First-principles data

Mg2InAsN4 (Pmn21) was studied in PET-OMat-S (machine-learned potential), where its K_0 equals 126 GPa. Within MACE-MPA-0 (machine-learned potential), PdPtOCl2 (C2/c) (remark: doubtful: it relaxed to a cell whose proportions differ from the given one's by over 8%) is found to have a K_0 of 20 GPa. Y2ScAg (P4/mmm) was studied in SevenNet-0 (machine-learned potential), where its K_0 equals 60 GPa. Within PET-OMat-S+D3(BJ) (machine-learned potential), Hf2Pt3S7Se3 (Cm) is found to have a K_0 of 40 GPa.